Calculated properties

At the PBE+D3(BJ) level, ordered AlTe₀.₅Se₀.₅ [R3m, #160] shows a bulk modulus B of 28 GPa.

At the LDA level, Mo2SeTe3 [P-6m2] (P3m1 order with 15% unlike pairs) shows a bulk modulus B of 47 GPa.

According to MACE-MPA-0 (machine-learned potential), CaSc₂Si₂O₈ [P-3c1, #165] has a bulk modulus B of 78 GPa.

At the PET-OMat-S (machine-learned potential) level, ordered Sn₀.₃₇₅Si₀.₆₂₅ [P3m1, #156] shows a bulk modulus B of 57 GPa.